r²SCAN run on AgNi₂Ta (P4/mmm) (remark: without LO-TO splitting) finished: ω_max(Γ) = 210 1/cm